1. C$_{24}$H$_{16}$F$_{4}$I$_{2}$N$_{2}$ in P-1, under uniaxial strain of +2.4% in the [010] direction: RS-DDH computed minimum direct energy gap 5.356 eV
2. In$_{3}$AlP$_{2}$Sb$_{2}$ in Pm: r2SCAN energy difference ΔE with respect to the Fmm2 ordered configuration 13.02 meV atom⁻¹
3. Ba$_{2}$SnTiO$_{6}$ in Fm-3m: r2SCAN V/N 13 Å^3/atom
4. RuCo$_{6}$Ag$_{3}$ in P3m1: r2SCAN net magnetization 1.1 μB/atom
5. Pt2In in P63/mmc, +2% biaxial strain in the (0001) plane: MACE-MPA-0 (machine-learned potential) V/N 18 Å^3/atom
6. Pd$_{4}$Co$_{5}$ in I4/mmm, FM: r2SCAN net magnetization 1.2 μB/atom
7. Ba$_{3}$Sc$_{2}$Bi$_{4}$ in C2/m, biaxial ε$_{∥}$ = -0.75%, (100) plane: PET-MAD-S 1.6+D3(BJ) (machine-learned potential) V/N 39 Å^3/atom
8. Sc2PdSb3 in P-4m2, +1.5% biaxial strain in the (001) plane: SCAN average DOS within approximately ±0.2 eV of the Fermi level 0.657 states/eV per atom
9. GePbC$_{2}$ in P3m1: TPSS (remark: doubtful: it includes the strain energy of another functional's geometry) formation enthalpy 1.0 eV atom⁻¹
10. HZn$_{2}$PSe$_{5}$ in P-1: PBEsol V/N 24 Å^3/atom
11. IrCoGe$_{2}$Si$_{2}$ in R-3m: LDA average DOS within approximately ±0.2 eV of the Fermi level 0.370 states/eV per atom
12. TiGe$_{2}$O$_{6}$ in P-31m: r2SCAN hole conductivity effective mass (directional harmonic mean) 1.075 mₑ, Hill shear modulus 146.3 GPa, Young's modulus (Voigt–Reuss–Hill average) 366.3 GPa, elastic constant C$_{11}$ 456.5 GPa, elastic constant C$_{12}$ 178.7 GPa